With r2SCAN-D4//ωB97X-D3(BJ), we obtain for the gas-phase dissociative ionization e⁻ + MnCpF → MnF + Cp⁺ + 2 e⁻ (remark: not checked against measurements) a thermodynamic threshold energy at 0 K of 11.29 eV.
With CCSD(T)//ωB97X-D3(BJ), we obtain for the gas-phase electron-impact dissociative ionization CrBr<sub>2</sub> + e⁻ → Br⁺ + CrBr + 2e⁻ (remark: not checked against measurements) a thermodynamic threshold energy at 0 K of 14.95 eV.